Computed values

* an isolated pair of neutral C and Se atoms, lowest electronic state found, spin-unrestricted: scalar-relativistic r2SCAN ⟨S²⟩ value at R = 0.9 Å 0.00, ⟨S²⟩ value at R = 1 Å 0.00, ⟨S²⟩ value at R = 1.1 Å 0.00, ⟨S²⟩ value at R = 1.2 Å 0.00, ⟨S²⟩ value at R = 1.3 Å 0.00, ⟨S²⟩ value at R = 1.4 Å 0.00
* elementary step C2H5* + * → C2H4* + H* on Ru(10-15): RPBE//rev-vdW-DF2 E_TS − E_IS, with the adsorbed reactant as initial state 0.12 eV